Calculated properties

Task: estimate the r2SCAN meta-GGA result for LuScAu2O6 (#10) ((100)-plane biaxial strain: +1.5%) (remark: without LO-TO splitting).
Answer: highest phonon wavenumber at q = 0 (without LO–TO splitting) 754 cm^-1

Task: estimate the HSE06 hybrid DFT result for ordered Ti2Ni2InSb0.5As0.5 (#82) (remark: without LO-TO splitting).
Answer: highest phonon wavenumber at q = 0 (without LO–TO splitting) 292 cm^-1

Q: What does DFT (PBEsol) give for YZnGa3 (#107)?
A: The c33 is 152.9 GPa, the c44 is 2.06 GPa, the directionally averaged bare plasma frequency is 4.064 eV, the basal-plane Drude plasma energy ħω_p is 4.615 eV, the c-axis Drude plasma frequency is 2.635 eV and the ρ_0λ averaged over transport directions is 25.40 10⁻¹⁶ Ω m².

Task: estimate the HSE06 hybrid DFT result for HgAt (#216) (keeping the AgAt lattice).
Answer: density of states within about 0.2 eV of the Fermi energy 0.487 states/eV per atom and ⟨v_F⟩ 5.987 10⁵ m/s

Q: What does PET-OMat-S (machine-learned potential) give for Rh3Sb (#139)?
A: The softest optical mode frequency at q = 0 (negative if unstable) is 114.8 cm^-1.

Q: What does r2SCAN meta-GGA give for Ga2BAlN3Sb (#6) (keeping the Ga2BAlN3As lattice) (remark: without LO-TO splitting)?
A: The highest phonon wavenumber at q = 0 (without LO–TO splitting) is 945 cm^-1.

Q: What does r2SCAN+D3(BJ)-ATM give for NaGaSe2 (#122)?
A: The E_f is -1.01 eV/atom.

Task: estimate the PET-OMat-S (machine-learned potential) result for Mg2Sc2Ir4B (#139).
Answer: E_f -0.67 eV/atom

Task: estimate the DFT (PBEsol) result for Cu2Zn3 (P-3m1).
Answer: softest optical mode frequency at q = 0 (negative if unstable) 82.00 cm^-1, phonon-limited basal-plane resistivity at 300 K 10.56 μΩ-cm, phonon resistivity ρ_ph parallel to c at T = 300 K 11.03 μΩ-cm, electron-phonon coupling parameter 0.689 and electronic MFP λ_e (T = 300 K) 7.796 nm
In the lab, Cu0.4Zn0.6 (alloy, γ, I-43m) shows a resistivity of 12 μΩ cm (298 K, approximate, read from composition curve).

Q: What does HISS give for TiTa2N (#129)?
A: The calculated electronic band gap is 0.00 eV.

Task: estimate the DFT-LDA result for ordered Mg0.25Cd0.75Se0.5S0.5 (#35).
Answer: atomic volume 24.9 Å³ per atom

Task: estimate the DFT (PBEsol) result for Ta2MoVC4 (#25).
Answer: atomic volume 10.5 Å³ per atom

Q: What does r2SCAN meta-GGA give for AgAlTe2 (#122)?
A: The E_f is -0.44 eV/atom.

Q: What does DFT (PBEsol) give for ordered Mg0.5Cd0.5CuO2 (#160) (remark: doubtful)?
A: The atomic volume is 12.4 Å³ per atom.

Q: What does BLYP give for ScZnNiIn (#216)?
A: The density of states within about 0.2 eV of the Fermi energy is 0.551 states/eV per atom and the ⟨v_F⟩ is 4.385 10⁵ m/s.

Q: What does HSE06 hybrid DFT give for B2CSe (I-42d)?
A: The atomic volume is 9.7 Å³ per atom.